DFT results

IrSi(011) surface reaction cyclo[CH(SiH₂)CHCHCHCH]* → cyclo[CH(SiH)CHCHCHCH]* + H* (silicon termination, unit cell with b < a < c) by rev-vdW-DF2 (remark: not checked against measurements) => reaction energy (each species adsorbed separately) -0.04 eV
the gas-phase reaction PCl3 + H2O → PCl2(OH) + HCl by r2SCAN-D4//PBE0-D3(BJ) (remark: not checked against measurements) => reaction enthalpy at 298 K -21.7 kJ/mol
α-quartz SiO2 [P3221], As on Si's site next to interstitial H, net spin 1 μB at charge -1 and 0 μB at charge -2, in a metastable form at charge -2 by HISS (remark: it has rearranged away from the named sites; one charge is never the lowest (negative U); the pair isn't bound at some charges; such values missed their lab check) => emission width at 0 K (hole capture at charge -2) 0.55 eV
the gas-phase reaction Rh(CH2CHCH2)3 → RhH(CH2CHCH2)2 + CH2CCH2 by PBE0-D3(BJ) (remark: not checked against measurements) => reaction enthalpy at 298 K 187.8 kJ/mol, reaction entropy at 298 K and 1 bar 182 J/(mol K)
Mg-substituted m-phase HfO₂ (P21/c) with a Mg cation fraction of 3.12% and a compensating O-vacancy fraction of 1.56%, clamped to the polar phase's (001) plane at +1% biaxial strain, in its own lowest orientation, one quasi-random Hf31MgO63 cell by r²SCAN (remark: not checked against measurements) => mean static permittivity (at fixed strain) 18.1, static permittivity normal to the film (at fixed strain, with its long axis along the film's normal and its twofold axis in the film's plane) 15.3, mean optical permittivity 4.50, lowest principal static permittivity (at fixed strain) 15.0, middle principal static permittivity (at fixed strain) 19.5, highest principal static permittivity (at fixed strain) 19.8
pristine Mo(110), reaction Mo(PhEt)2 → C16H19Mo* + H* (by C-H scission; Mo(PhEt)2 = bis(ethylbenzene)molybdenum) at a full inhibitor layer of aniline (bound by aniline → C6H6N* + ½ H2; 2.6 per nm²), 1.54 nm² cell, gas at 10 Pa by transition-state theory on r2SCAN+rVV10 (remark: not checked against measurements; a spectator ligand has slipped on or left its metal; a structure isn't fully relaxed; an unconfirmed saddle; the inhibitors move aside, over an unknown barrier; with estimated vibrations) => log10 of the reaction probability per collision (250 °C) -21.7
isolated neutral I–Pt atom pair, lowest electronic state found, spin-unrestricted by scalar-relativistic r2SCAN => expectation value of S² (0.4 Å apart) 0.77, expectation value of S² (0.45 Å apart) 0.76, expectation value of S² (0.5 Å apart) 0.76, expectation value of S² (0.6 Å apart) 3.76, expectation value of S² (0.7 Å apart) 0.76, expectation value of S² (0.8 Å apart) 0.75
Ru(0001) with a quarter monolayer of atomic oxygen adsorbed at hcp hollows in a (2×2) arrangement, surface Ru atom (bonded to 9 Ru, and to Cl of the adsorbate; 1.2 Å below the adsorbate-free surface's top heavy atom; one of 3 alike) beside reacted SiMe2Cl2 (split into C2H6ClSi (on O and Ru) and Cl (on Ru)), coverage 0.99 per nm² by RPBE ΔSCF on r2SCAN+rVV10 geometries (remark: its lab check passed, but had no case like this; other products may be lower) => core-level Ru 3d5/2 binding energy (from the Fermi level, calibrated to one measured line) 279.67 eV, core-level Ru 3d5/2 binding-energy shift (relative to the substrate's own line) -0.33 eV
hexagonal MoSe₂ (2H, P63/mmc) with 6.25% As occupancy of the Se site (2.0×10²¹ As atoms/cm³), bulk layered crystal, periodic array of neutral dopants, at the undoped r2SCAN+rVV10 lattice, no spin-orbit coupling by r2SCAN on r2SCAN+rVV10 geometries (remark: not checked against measurements) => shift of the valence band edge on doping (aligned at the host's cores) 0.270 eV, spectral weight kept by the valence band edge 80 %, share of the valence band edge on As 10 %, shift of the conduction band edge on doping (aligned at the host's cores) 0.061 eV, spectral weight kept by the conduction band edge 95 %, share of the conduction band edge on As 0.6 %
diamond cubic elemental silicon, Cᵢ-Hᵢ associate, charge 0, spin 1/2, about C1 symmetry, nucleus: Si with 4 Si at 2.37 to 2.44 Å, 3.34 Å from the atom with the most spin by r2SCAN on HSE06 geometries (remark: the isotropic part lacks core polarization) => isotropic ²⁹Si hyperfine coupling a -62.3 MHz, axial ²⁹Si hyperfine coupling b (A∥ = a + 2b) 3.11 MHz
lutetium tetraboride [P4/mbm], r2SCAN structure by r2SCAN + Boltzmann transport with a constant mean free path (remark: this method missed its lab check; the bands' parts of the mean Hall coefficient nearly cancel, so unequal scattering could change even its sign; so anisotropic that a polycrystal's value can lie far from the mean) => ordinary weak-field Hall coefficient at 295 K (negative if electron-like) (field along a) -1.64 ×10⁻¹⁰ m³/C, ordinary weak-field Hall coefficient at 295 K (negative if electron-like) (field along c) -11.2 ×10⁻¹⁰ m³/C, ordinary weak-field Hall coefficient at 295 K (negative if electron-like) (averaged over directions) -4.83 ×10⁻¹⁰ m³/C
C dangling bond (backed by three C, a C on a Si site of the top layer) with added H near the interface of SiO2 on the polar faces of 4H-SiC (model 4), 1.1 Å into the 4H-SiC from interface 1, the Si face, (0001), of 4H-SiC against SiO2 by r²SCAN (remark: one site in one model; shallow levels aren't counted; a lower structure may be missing) => stable charge across the gap of 4H-SiC 0.00 e
freestanding (001)-oriented antipolar Pbca HfO₂ thin film with a thickness of 6 cation layers, indexed on a 10.0 × 5.2 × 5.0 Å cell, with 2 H2O taken up on each face per 52 Å² cell by r2SCAN+rVV10 (remark: not checked against measurements; sensitive to the arrangement of H) => spacing between cation layers 1 and 2 (counted from the face with the higher vacuum level) 2.290 Å, spacing between cation layers 2 and 3 (counted from the face with the higher vacuum level) 2.584 Å, spacing between cation layers 3 and 4 (counted from the face with the higher vacuum level) 2.531 Å, spacing between cation layers 4 and 5 (counted from the face with the higher vacuum level) 2.584 Å, spacing between cation layers 5 and 6 (counted from the face with the higher vacuum level) 2.281 Å
interstitial H near the interface of amorphous HfO2 on amorphous SiO2, 0.4 Å into the amorphous SiO2 from interface 2, bonded to 1 O at charge +1, bonded to 1 Si at charge -1, Fermi level at the VBM of amorphous HfO2, against H2 molecules by r²SCAN (remark: one site in one model; not checked against measurements) => formation energy (charge +1) -2.48 eV
the reaction Al(CH3)Br* → AlBr* + CH3* on Al-terminated γ-TiAl(110) by RPBE//rev-vdW-DF2 => activation barrier from the adsorbed reactant 0.43 eV
amorphous indium gallium zinc oxide with an atomic ratio of In:Ga:Zn = 1:3:2, 15 O atoms (those within 4 Å of the defect) at an O vacancy holding one H (charge -1; as H on metal; the missing O was bonded to 1 In, 1 Ga and 2 Zn; nearest metals Zn at 1.4 Å, Ga at 1.6 Å, Zn at 2.3 Å, In at 2.4 Å and Ga at 3.4 Å) by r²SCAN (remark: not checked against measurements; a learned potential made the glass; it may ionize in a larger cell; metals trap two of the electrons, and in HSE06 such forms are almost never as stable as charge +1; without the cell's charged background, about 0.2 eV higher per unit of positive charge) => mean initial-state O 1s binding-energy shift (relative to the same atoms without the defect) -0.16 eV
aluminium nitride [P6₃mc], wurtzite structure, under a constant hydrostatic pressure of 8 GPa, in tension along [2-1-10], other stresses relaxed, stress and strain counted from the hydrostatic state by r²SCAN => strain enthalpy (at 1% tensile strain) 1.1 meV/atom, strain enthalpy (at 2.5% tensile strain) 6.6 meV/atom, strain enthalpy (at 5% tensile strain) 25.1 meV/atom, strain enthalpy (at 7.5% tensile strain) 53.6 meV/atom, strain enthalpy (at 10% tensile strain) 90.1 meV/atom, strain enthalpy (at 12.5% tensile strain) 132.4 meV/atom
gas-phase DI channel e⁻ + CuFCl → 2e⁻ + CuF⁺ + Cl by B2GP-PLYP-D3(BJ)//ωB97X-D3(BJ) (remark: not checked against measurements) => thermochemical threshold energy at 0 K 13.32 eV
bare W(110) surface, N atom (in NH; bonded to H, and to 3 W of the surface) of reacted NH2 (split into NH (on W) and H (on W)), coverage 0.88 per nm² by RPBE ΔSCF on r2SCAN+rVV10 geometries (remark: its lab check passed, but had no case like this; other products may be lower) => core-level N 1s binding energy (from the Fermi level, calibrated to one measured line) 397.52 eV
gaseous MeNH2, name: methylamine by binary-encounter-Bethe (BEB) theory on Hartree-Fock orbitals with an ωB97M-V threshold (remark: not checked against measurements) => total electron-impact ionization cross section at 70 eV 5.67 Å², total electron-impact ionization cross section at 100 eV 5.58 Å², total electron-impact ionization cross section at 200 eV 4.48 Å², total electron-impact ionization cross section at 500 eV 2.64 Å², total electron-impact ionization cross section at 1000 eV 1.60 Å²
individual magnesium atom on otherwise adsorbate-free W₂N(001) with a tetragonal β-Mo₂N-type lattice by rev-vdW-DF2 (remark: the surface is metastable, as it has a lower form) => distance to the nearest N atom (at the easiest hop's saddle) 2.74 Å, height above the clean surface's outermost atom (at the easiest hop's saddle) 2.11 Å, Bader charge (at the easiest hop's saddle) 0.78 e, magnitude of its Hirshfeld spin moment (at the easiest hop's saddle) 0.00 μB
β-Si₃N₄(0001) surface with 6.0 NH₂/nm² and 6.0 NH/nm², reaction N-Ti(NMe2)3* + NH3 → N-Ti(NH2)(NMe2)2* + HNMe2 (co-reactant's ligand exchange; following N-H* + Ti(NMe2)4 → N-Ti(NMe2)3* + HNMe2; the grafted Ti is bonded to one NH of the surface), 1.50 nm² cell by HSE06-D3(BJ)//r2SCAN+rVV10 (remark: r2SCAN+rVV10 missed its lab check on barriers; includes a rearrangement after desorption) => overall barrier (largest rise from any state to a later one, desorption included) 0.81 eV
TiN(001)/m-ZrO₂(010)/TiN(001) stack with 5.5 extra O atoms per nm², C on O's site (0.8 Å outside the electrode's outer plane; nearest its centre are C at 0.0 Å, N at 1.3 Å and Ti at 1.9 Å) in a stack by PBEsol on r2SCAN geometries (remark: atoms' shifts narrowly missed their lab check; one small model of the interface; includes a wider rearrangement of the stack; atoms move off their sites) => initial-state Ti 2p binding-energy shift caused by the defect (one atom 3.2 Å from the defect's centre) -0.61 eV, initial-state N 1s binding-energy shift caused by the defect (one atom 3.3 Å from the defect's centre) -0.23 eV, initial-state O 1s binding-energy shift caused by the defect (one atom 3.3 Å from the defect's centre) 0.14 eV, initial-state N 1s binding-energy shift caused by the defect (one atom 3.5 Å from the defect's centre) 0.10 eV
α-aluminium oxide, Cl_O-V_Al associate, charge -1, spin 1/2, about C1 symmetry, nucleus: Al with 6 O at 1.82 to 1.99 Å, 1.93 Å from the atom with the most spin by PBEsol on HSE06 geometries (remark: the sign means little, as η is near 1) => quadrupole coupling eQVzz/h of ²⁷Al 3.18 MHz